{"formula": "β-Si3N4(0001) with 6.0 NH2 and 6.0 NH per nm²", "case": "reaction N-SiH2Cl* + N2H4 → N-SiH2(NHNH2)* + HCl (co-reactant's ligand exchange; following N-H* + SiH2Cl2 → N-SiH2Cl* + HCl; the grafted Si is bonded to one NH of the surface), 1.50 nm² cell", "xc": "r²SCAN+rVV10", "remark": "other bonds change too", "zero-point correction to the reaction energy (from the separated reactants to the separated products) [eV]": -0.11}
{"formula": "low-density a-InGaZnO4 (ρ = 5.53 g/cm³)", "case": "O atom (bonded to 2 In and 1 Ga at 1.80 to 2.16 Å), defect-free, melt-quenched sample 5", "xc": "r²SCAN with semicore states", "remark": "such values missed their lab check; a learned potential made the glass", "quadrupole coupling C_Q of ¹⁷O [MHz]": 4.96}
{"formula": "octafluorocyclobutane adsorbed on amorphous HfO2 with 6.7 OH per nm²", "case": "coverage 0.84 per nm², intact", "xc": "r²SCAN+rVV10", "remark": "one small patch, and a learned potential made the glass", "shortest bond from adsorbate F to surface Hf [Å]": 2.94, "largest change in C-F bond length on adsorption [Å]": 0.018}
{"formula": "c-[C(CH2CH3)(Si)CHCHCHCH] adsorbed on NiSi2(111) with Si termination", "xc": "rev-vdW-DF2", "shortest bond from adsorbate Si to surface Si [Å]": 2.34, "shortest bond from adsorbate Si to surface Ni [Å]": 2.37, "shortest bond from adsorbate C to surface Si [Å]": 1.97, "longest C-C bond length within the adsorbate [Å]": 1.59, "C-Si bond length within the adsorbate [Å]": 1.98}
{"formula": "4H-silicon carbide", "case": "N dopant on a C site next to a F dopant on a C site (NC–FC), global-minimum configuration found for each charge state", "xc": "r²SCAN", "remark": "not checked against measurements", "relaxation volume (charge 0) [Å³]": 5.6, "slope of the formation energy with tensile biaxial strain in the (001) plane (charge 0) [meV/%]": 48, "slope of the formation energy with tensile strain under uniaxial stress along [100] (charge 0, minimum over orientations) [meV/%]": -40, "slope of the formation energy with tensile strain under uniaxial stress along [100] (charge 0, maximum over orientations) [meV/%]": 111}
{"formula": "V_O defect in the interface region of a-HfO2 on a-In3GaZn2O8", "case": "interface 2, depth 0.1 Å into a-HfO2, CN(Hf) = 2, CN(Zn) = 1, Fermi energy at the a-In3GaZn2O8 VBM, molecular O2 as reference", "xc": "HISS", "remark": "one site in one model; not checked against measurements", "formation energy (charge 0) [eV]": 5.87}
{"formula": "[Ni(C4H5NO4)(H2O)3](aq)", "case": "octahedral, triplet, ligand bound by 1 amine N and 2 carboxyl O; ligand, in any protonation state: iminodiacetate", "xc": "ωB97M-V/SMD//B3LYP-D4 with no outer waters", "Wiberg bond order from Ni to the ligand's carboxyl O": 0.20, "Wiberg bond order from Ni to the ligand's amine N": 0.21, "lowest Wiberg bond order from Ni to water": 0.14, "highest Wiberg bond order from Ni to water": 0.15}
{"formula": "C at the (10-12)[1-210] symmetric tilt grain boundary in hcp Ru", "case": "one solute atom per 0.69 nm²", "xc": "PBEsol", "remark": "only its sign in r2SCAN was checked against measurements", "Rice-Wang change in the work of separation per solute atom (negative if embrittling) (solute at its most stable site on either fracture surface) [eV]": -1.04}
{"formula": "gallium-doped wurtzite AlN (16.7% of cation sites)", "case": "σ = 0, Al40Ga8N48 SQS (one configuration), homogeneous P reversal, wurtzite → h-BN-like → inverted wurtzite", "xc": "r²SCAN", "remark": "the same calculation in r2SCAN+rVV10 missed its lab check; real films switch at far lower fields", "intrinsic coercive field from the path's steepest slope (forward) [MV/cm]": 37.1, "intrinsic coercive field from the path's steepest slope (backward) [MV/cm]": 37.1}
{"formula": "B adatom on the Si-terminated (111) surface of CoSi2", "xc": "r²SCAN+rVV10//rev-vdW-DF2", "remark": "the same calculation in rev-vdW-DF2 missed its lab check", "formation energy (against BH3(g) and H2(g)) [eV]": -0.26}
{"formula": "Te(iPr)2 adsorbed on hydroxylated α-Al2O3(0001), with 15.3 bridging OH per nm²", "case": "coverage 0.73 per nm², intact", "xc": "r²SCAN+rVV10", "shortest nonbonded distance from adsorbate Te to surface H [Å]": 2.80}
{"formula": "amorphous SiO2 with 4.1 OH per nm², carrying the product of O-H* + MoCp2H2 → O-MoH(C5H5)2* + H2", "case": "reaction MoH(C5H5)2* + H2 → MoH2(C5H5)2* + H* (with that H on an atom that held the fragment), A = 1.45 nm² per cell", "xc": "HSE06-D3(BJ)//r²SCAN+rVV10", "remark": "not checked against measurements; an approximate top, which may be no true saddle; one patch of a glass that a learned potential made; the precursor's own reaction is doubtful; the slab has a lower form", "activation barrier (from the adsorbed state) [eV]": 1.23, "transition-state energy (relative to the separated reactants) [eV]": 1.07}
{"formula": "gas-phase dissociative ionization e⁻ + BMe2(NH2) → BMe(NH2) + CH3⁺ + 2 e⁻", "xc": "r²SCAN-D4//ωB97X-D3(BJ)", "remark": "not checked against measurements", "thermochemical threshold energy at 0 K [eV]": 14.23}
{"formula": "cubic yttrium oxide", "case": "vacant O site next to a N dopant on an O site (VO–NO), charge state +1", "xc": "r²SCAN", "remark": "such values missed their lab check", "initial-state O 1s binding-energy shift from the perfect crystal (one atom 3.3 Å from the defect's centre) [eV]": 0.53, "initial-state O 1s binding-energy shift from the perfect crystal (one atom 3.4 Å from the defect's centre) [eV]": 0.55, "initial-state O 1s binding-energy shift from the perfect crystal (one atom 3.6 Å from the defect's centre, the lower in value of 2 sorts there) [eV]": 0.11, "initial-state O 1s binding-energy shift from the perfect crystal (one atom 3.6 Å from the defect's centre, the higher in value of 2 sorts there) [eV]": 0.40, "initial-state O 1s binding-energy shift from the perfect crystal (one atom 4.0 Å from the defect's centre) [eV]": 0.60, "initial-state O 1s binding-energy shift from the perfect crystal (one atom 4.1 Å from the defect's centre) [eV]": 0.50}
{"formula": "oxygen vacancy near the interface of (0001)-oriented GaN with Al2O3", "case": "1.1 Å into the amorphous Al2O3 from interface 2, the N face, (000-1), of GaN against Al2O3, total charge 0, reaction: among the atoms of the O vacancy + H2, a step that breaks O-Al, Al-O, Al-Al, Al-H and O-H and forms Al-O, Al-H, Al-H, Al-O, Al-H, Al-O and Al-H", "xc": "r²SCAN", "remark": "one path at one site in one model; a more direct path may be much lower; not checked against measurements", "reverse barrier [eV]": 2.37}
{"formula": "W(110) with 1/4 ML of substitutional Pd in the topmost layer", "xc": "RPBE", "remark": "the added element's arrangement is assumed", "work function [eV]": 4.59}
{"formula": "HF adsorbed on silicon (100)-(2×1) terminated with one H per dimer atom", "case": "associative (non-dissociative) adsorption at 0.85 nm⁻²", "xc": "RPBE-D3//r²SCAN+rVV10", "remark": "not checked against measurements", "adsorption energy (negative if bound) [eV]": -0.15}
{"formula": "monoclinic arsenic triselenide", "case": "Si dopant on an As site (SiAs), 4e site, 3-fold Se coordination, ⟨d⟩ = 2.42 Å", "xc": "HSE06", "remark": "not checked against measurements", "transition level above valence band (+1/-1) [eV]": 1.26, "transition level below conduction band (+1/-1) [eV]": 0.80}
{"formula": "gas-phase reaction As(vinyl)3 → As(vinyl)2 + vinyl", "xc": "a collision-limit estimate on PBE0-D3(BJ)", "remark": "not checked against measurements", "log10 of an upper bound on the high-pressure rate constant in s⁻¹ (200 °C)": -10.9, "log10 of an upper bound on the high-pressure rate constant in s⁻¹ (300 °C)": -5.7, "log10 of an upper bound on the high-pressure rate constant in s⁻¹ (400 °C)": -2.0}
{"formula": "clean Ir(111)", "case": "F atom (in F3S; bonded to S; one of 3 alike) of reacted SF6 (split into F3S (on Ir) and 3 × F (on Ir)), surface coverage 0.98 nm⁻²", "xc": "PBEsol ΔSCF on r²SCAN+rVV10 geometries", "remark": "its lab check passed, but had no case like this; other products may be lower", "core-level F 1s binding energy (from the Fermi level, calibrated to one measured line) [eV]": 686.48}
{"formula": "perovskite CdSnO3", "case": "stress-free, space group Pnma, pseudocubic axes a ≤ b ≤ c, single domain at 0 K and fixed strain", "xc": "r²SCAN+rVV10 with PBEsol's Born charges and ε∞", "remark": "not checked against measurements", "permittivity between fields of ±1 MV/cm (along c)": 43.3, "polarization induced by 1 MV/cm (along c) [μC/cm²]": 3.74, "energy density stored at 1 MV/cm (along c) [J/cm³]": 1.81}
{"formula": "Ca-Zr co-doped wurtzite AlN with 16.7% Ca and 16.7% Zr on the cation sites", "case": "unstressed, disorder represented by a single Al32Ca8Zr8N48 quasirandom cell", "xc": "r²SCAN", "remark": "the same calculation in r2SCAN+rVV10 missed its lab check", "optical permittivity perpendicular to c": 5.08, "optical permittivity along c": 5.23}
{"formula": "beta-gallium oxide", "case": "F dopant on an O site next to a C dopant on an O site (FO–CO), charge 0, spin 1/2, on the O site with 3 Ga at a mean 1.91 Å and the O site with 3 Ga at a mean 1.87 Å, about C1 symmetry, nucleus: C with 3 Ga at 1.87 to 1.89 Å, part of the defect and with the most spin", "xc": "r²SCAN on HSE06 geometries", "remark": "this charge is never the stable one", "net spin on the atom (in its Voronoi cell) [electrons]": 0.818}
{"formula": "CoCl2(10-14) surface", "case": "reaction Co(NH3)* + 2 Cl* → Co vacancy + CoCl2(NH3)(g) at a top Co atom (originally bonded to 5 Cl), surface area of 1.49 nm² per cell", "xc": "rev-vdW-DF2//r²SCAN+rVV10", "remark": "not checked against measurements", "desorption energy of the etch product [eV]": 2.01}